First-principles data

With r2SCAN+rVV10, we obtain for an unsupported 8-cation-layer (110) slab cleaved from ferroelectric o-ZrO<sub>2</sub> (Pca21) (polar axis [001], NH<sub>3</sub>-covered surfaces (1 NH<sub>3</sub>/37 Å² each)) (remark: not checked against measurements) an effective coordination number in cation layer 1 (counted from the surface, mean of both faces) of 5.9, an effective coordination number in cation layer 2 (counted from the surface, mean of both faces) of 6.3, an effective coordination number in cation layer 3 (counted from the surface, mean of both faces) of 6.8 and an effective coordination number in cation layer 4 (counted from the surface, mean of both faces) of 6.7.
Calculations on an unsupported 7-cation-layer (110) slab cleaved from ferroelectric o-HfO<sub>2</sub> (Pca21) (polar axis along c, clean surfaces) with r2SCAN+rVV10 (remark: not checked against measurements) yield an effective coordination number in cation layer 1 (counted from the face with the higher vacuum level) of 4.5, an effective coordination number in cation layer 2 (counted from the face with the higher vacuum level) of 6.7, an effective coordination number in cation layer 3 (counted from the face with the higher vacuum level) of 6.7, an effective coordination number in cation layer 4 (counted from the face with the higher vacuum level) of 6.8, an effective coordination number in cation layer 5 (counted from the face with the higher vacuum level) of 6.9 and an effective coordination number in cation layer 6 (counted from the face with the higher vacuum level) of 6.7.
Calculations on a free-standing Hf<sub>0.5</sub>Zr<sub>0.5</sub>O<sub>2</sub> slab (parent phase: monoclinic P21/c, orientation: (111), cation layers: 5) (Hf and Zr planes interleaved one by one, 2×1 periodic cell, both faces bare) with r2SCAN+rVV10 (remark: not checked against measurements) yield an effective coordination number in cation layer 1 (counted from the surface, mean of both faces) of 5.55, an effective coordination number in cation layer 2 (counted from the surface, mean of both faces) of 6.7 and an effective coordination number in cation layer 3 (counted from the surface, mean of both faces) of 6.7.